Simulation summary

PBEsol gives wurtzite MgTe (P63mc) (-2% biaxial strain in the (11-20) plane) an energy relative to the unstrained structure of 3.899 meV/atom and a mean in-plane stress σ∥ (positive = tensile) of -0.881 GPa.